Simulation summary

1. Si diffusion along the Σ17 (530)[001] symmetric tilt grain boundary in bcc W: r2SCAN meta-GGA (remark: this method missed its lab check) Em of the Si–vacancy complex on W sites, ∥ [3-50] 2.23 eV, migration energy of the Si interstitial or interstitialcy along [001] 2.19 eV, migration energy of the Si interstitial or interstitialcy along [3-50] 3.29 eV